Calculated properties

crystal & space group & case & method & calculated band gap [eV] \\
\hline
TlInN & No. 164 & ISPIN = 1 & r²SCAN & 0.0 \\
BeWO4 & No. 141 & - & HSE & 3.6 \\